DFT results

compound	symmetry	functional	bulk modulus [GPa]
intermetallic Zr₃Al	#223	PBEsol	106